Simulation summary

| Compound | Space group | System | Theory | Strain energy per atom [meV per atom] | Uniaxial stress (+ tensile, − compressive) [GPa] |
|---|---|---|---|---|---|
| tetragonal IrNa8O8Pt | P4/m, No. 83 | uniaxially strained by +3.6% along [110], zero transverse strain | PET-OMAD-S (machine-learned potential) | 4.549 | 2.820 |